First-principles data

According to GGA-PBEsol, rhombohedral Mg$_{3}$Be$_{2}$Se$_{2}$Te$_{3}$ [#160] has a formation energy of -0.67 eV/atom.
According to HSE06 hybrid DFT, Hf2TiCrN4 [Imma] (Imma order with 46% unlike pairs) has a calculated band gap of 0.00 eV.
At the rev-vdW-DF2 level, trigonal ordered RuSi$_{0.5}$Ge$_{0.5}$ [#156] (remark: doubtful) shows a density of states within about 0.4 eV of the Fermi level of 0.218 states/eV per atom.
According to MACE-MPA-0 (machine-learned potential), SrCu3Si4O12 [Im-3] has a bulk modulus of 247 GPa.
At the MACE-MPA-0 (machine-learned potential) level, tetragonal Cd$_{5}$FeY [#123] (biaxially strained by -1.6% in the (110) plane) (remark: not the ground state) shows a volume of 22.6 Å³/atom.
At the RPA@r²SCAN level, rhombohedral Al$_{3}$Se$_{2}$ [#166] shows a formation energy of -0.39 eV/atom.
At the HSE06 hybrid DFT level, Ru4Rh2NiAl7 [C2/m] (at 9 GPa) shows a calculated band gap of 0.00 eV.
According to r²SCAN+D3(BJ), triclinic C$_{16}$H$_{16}$N$_{2}$Se$_{4}$ [#2] (remark: doubtful) has an electron effective mass of 2.13 m_e.
At the HSE03 level, tetragonal Zn$_{12}$AuPtSr$_{2}$ [#139] shows a volume of 20.1 Å³/atom.
According to PET-OMat-S (machine-learned potential), rhombohedral Pb$_{2}$ZnPtO$_{6}$ [#146] has a volume of 13.5 Å³/atom.
According to GGA-PBEsol, hexagonal AuMgBa [#189] (uniaxial strain ∥ [11$\bar{2}$0]: +1.5%) has a volume of 28.1 Å³/atom.
At the PBEsol+DMFT level, tetragonal Al$_{2}$Pt$_{4}$MnCr [#123] (remark: not the ground state) shows a largest lasting moment of a d shell in the paramagnet of 3.817 μB and a largest instantaneous moment of a d shell of 3.985 μB.
According to MACE-MPA-0 (machine-learned potential), tetragonal Sc$_{2}$Pr$_{2}$BaO$_{7}$ [#139] (remark: without LO-TO splitting) has a highest zone-center phonon of 649 cm-1.
According to PET-OMat-S (machine-learned potential), tetragonal Ga$_{4}$Fe$_{3}$Ru [#123] has an elastic constant C44 of 61.74 GPa, a Poisson's ratio (Hill average) of 0.335, a longitudinal speed of sound in a polycrystal of 4.560 km/s, a transverse speed of sound in a polycrystal of 2.273 km/s and an elastic Debye temperature of 323.7 K.
At the r2SCAN meta-GGA level, thortveitite (Sc$_{2}$Si$_{2}$O$_{7}$) [#12] (at 10 GPa) shows a median energy of the optical transitions of 10.62 eV.
According to optB88-vdW, tetragonal Sn$_{2}$NiSrGe [#107] (remark: doubtful: it includes the strain energy of another functional's geometry) has a formation energy of -0.47 eV/atom.
According to r2SCAN meta-GGA, hexagonal AlInZn$_{4}$O$_{7}$ [#194] (uniaxial strain ∥ [1$\bar{1}$00]: -2.4%) has a lattice constant a of 3.201 Å, a lattice constant c of 32.99 Å, a density of 5.745 g/cm³, a mean distance to the nearest neighbour of 1.951 Å, a shortest distance from Zn to its first shell of neighbours of 1.961 Å and a longest distance from Zn to its first shell of neighbours of 1.983 Å. As measured, unstrained AlInZn4O7 ((1,4)-type, P63/mmc) has a = 3.277, c = 32.72 Å.
At the MACE-MPA-0 (machine-learned potential) level, cubic Pd$_{3}$Mg$_{3}$P$_{4}$ [#215] shows a lowest optical phonon at the zone centre (negative if imaginary) of 69.32 cm⁻¹.
At the r2SCAN meta-GGA level, trigonal ordered Cd$_{0.125}$Hg$_{0.375}$Zn$_{0.5}$Te [#156] shows an electron effective mass of 0.05 m_e.
According to r2SCAN meta-GGA, UAgSi [P63/mmc] has a magnetic moment of 1.00 μB/atom.
At the r2SCAN meta-GGA level, MgZr2ScRu2 [I4/mmm] shows a density of states within about 0.4 eV of the Fermi level of 0.552 states/eV per atom and an energy relative to the I4mm order of -10.12 meV/atom.
At the DFT-LDA level, orthorhombic Al$_{4}$CuMnSc$_{2}$ [#38] shows a density of states within about 0.2 eV of the Fermi level of 0.703 states/eV per atom, a spin polarisation near the Fermi level of -25.01 % and a largest spin moment on one atom of 1.772 μB.
At the DFT-LDA level, Mg2SnSiAs4 [I-4] (+2% biaxial strain in the (100) plane, other dimensions held) shows an electron effective mass of 0.08 m_e.
At the HSE06+BSE level, C6H18N8O6S2 [P-1] (-3.6% biaxial strain in the (001) plane) shows a binding energy of the lowest direct exciton of 2.219 eV and an energy of the lowest bright exciton of 3.458 eV.
At the GFN1-xTB (tight binding) level, Ti3WC2N2 [R-3m] shows a volume of 9.3 Å³/atom.
At the r2SCAN meta-GGA level, BiRuF6 [R-3] shows a formation energy of -2.15 eV/atom.
At the GGA-PBEsol level, orthorhombic ZnIr$_{2}$YLa [#59] (at 1.5 GPa) shows a density of states within about 0.4 eV of the Fermi level of 0.579 states/eV per atom.
According to TM, BaMnOsO6 [P312] (spins parallel) has a largest spin moment on one atom of 2.508 μB.
According to WC, MnP-type MoAs ([001], [010] shear strain component = +4.5%) has a density of states within about 0.2 eV of the Fermi level of 0.607 states/eV per atom.
According to rev-vdW-DF2, Fe4O5 [Cmcm] (remark: not the ground state) has a magnetic moment of 1.68 μB/atom.
At the SevenNet-0 (machine-learned potential) level, rhombohedral Be$_{3}$Mg$_{4}$S$_{6}$Se [#160] shows a bulk modulus of 62 GPa.
According to r²SCAN+D3(BJ), SbCl5 [P21/c] has a shortest distance from Cl to its first shell of neighbours of 2.317 Å and a longest distance from Cl to its first shell of neighbours of 2.610 Å.